Computed values

Crystal	Space group	Method	Result
V4MgO8	Cm	r2SCAN+U	Vzz at the Mg nucleus 2.95 ×10²¹ V/m²; (Vxx − Vyy)/Vzz at the Mg site 0.16; magnitude of e²qQ/h at the Mg site 14.2 MHz; frequency of the uppermost Mg NQR line 4.24 MHz
PbTlLiCl4	P21/m	r2SCAN+rVV10	Vzz at the Li nucleus -0.032 ×10²¹ V/m²; (Vxx − Vyy)/Vzz at the Li site 0.06; magnitude of e²qQ/h at the Li site 0.031 MHz; frequency of the uppermost Li NQR line 0.016 MHz; Vzz at the Tl nucleus -6.73 ×10²¹ V/m²; (Vxx − Vyy)/Vzz at the Tl site 0.39